monoclinic Pt5Se7Te3 (Cm, no. 8)
functional: DFT (r2SCAN)
remark: doubtful: it includes the strain energy of another functional's geometry
formation enthalpy: -0.4 eV/atom